AlCuP2Se6 (R3) / r2SCAN+rVV10 / crystallographic density Dx: 4.51 g/cc / energy above the convex hull of competing phases: -18 meV/atom / cohesion energy: 3.48 eV atom⁻¹
AlNb2C MAX phase (P63/mmc) / PBE / crystallographic density Dx: 6.36 g/cc / energy above the convex hull of competing phases: -21 meV/atom / cohesion energy: 6.86 eV atom⁻¹ / N(EF): 0.43 per eV per atom [measured: density 6.44 g/cm³ (ceramic)]
copper silver sulfide (Pnma) / r²SCAN / crystallographic density Dx: 6.90 g/cc / energy above the convex hull of competing phases: 67 meV/atom / cohesion energy: 3.36 eV atom⁻¹ / N(EF): 0.02 per eV per atom [measured: AgCuS (stromeyerite, Cmcm): density 6.194 g/cm³ (X-ray density)]
CN4S3 (P1) / r2SCAN+D4 / crystallographic density Dx: 1.92 g/cc / energy above the convex hull of competing phases: 575 meV/atom
In2NaRbTe4 (P4/nbm) / r2SCAN+rVV10 / crystallographic density Dx: 5.26 g/cc / energy above the convex hull of competing phases: 13 meV/atom / cohesion energy: 2.96 eV atom⁻¹
AcCl2F (P63/mmc) / optB86b-vdW / crystallographic density Dx: 5.15 g/cc / energy above the convex hull of competing phases: 45 meV/atom
FeMnNaF7 (Cc) / r2SCAN+U / crystallographic density Dx: 3.16 g/cc / energy above the convex hull of competing phases: 39 meV/atom
beta-Ni2As2O7 (C2/m) / r2SCAN+U / crystallographic density Dx: 4.93 g/cc / energy above the convex hull of competing phases: 34 meV/atom